Simulation summary

AgCuSF6 in P1 | r2SCAN+rVV10 | formation energy -1.63 eV per atom
SnMo2O6 in P21/c, monoclinic | r2SCAN+U+rVV10 | formation energy -2.03 eV per atom
Ga4Si in Pmma | r²SCAN | formation energy 0.12 eV per atom
Ag3B7O13Cl in F-43c, cubic | r²SCAN | formation energy -1.95 eV per atom
GaGe2Sb in Pmma, orthorhombic | r2SCAN+rVV10 | formation energy 0.00 eV per atom
ScC3Bi4 in P3m1, trigonal | r2SCAN+rVV10 | formation energy -0.07 eV per atom
MnAlSi in I4mm | r²SCAN | formation energy -0.28 eV per atom
ZnGeF4 in P21/c, monoclinic | r²SCAN | formation energy -2.38 eV per atom
NdPd3H4 in P-4n2, tetragonal | r2SCAN+rVV10 | formation energy -0.45 eV per atom
Rb2PaHfTe6 in Fm-3m, cubic | r2SCAN+rVV10 | formation energy -0.99 eV per atom
Hg5W18O54 in Cm | HSE | formation energy -1.95 eV per atom
V3Mn in R-3m, rhombohedral | r²SCAN | formation energy -0.07 eV per atom
SiTe3 in P41, tetragonal | r2SCAN+rVV10 | formation energy -0.07 eV per atom
Fe2VS4 in C2, monoclinic | r2SCAN+rVV10 | formation energy -0.73 eV per atom
BaZnTi2N4 in P4/nmm, tetragonal | r2SCAN+rVV10 | formation energy -1.32 eV per atom
Gd3Ni2Pb in Pmmn, orthorhombic | r²SCAN | formation energy -0.41 eV per atom
Mg2Ge3O8 in C2/m, monoclinic | r²SCAN | formation energy -2.19 eV per atom
Ra6Bi2O11 in C2/c, monoclinic | r²SCAN | formation energy -2.20 eV per atom
Ba3Ni2O5 in Cmcm, orthorhombic | r2SCAN+U | formation energy -2.14 eV per atom
YV6W in P-1, triclinic | r²SCAN | formation energy 0.02 eV per atom
NbV2C2Se2 in P-3m1, trigonal | r²SCAN | formation energy -0.66 eV per atom
CrRu3Si4 in P21, monoclinic | r²SCAN | formation energy -0.55 eV per atom
Ni3HfO5 in Pmma, orthorhombic | r2SCAN+U | formation energy -2.07 eV per atom
CrAu5 in P-3m1, trigonal | r²SCAN | formation energy -0.04 eV per atom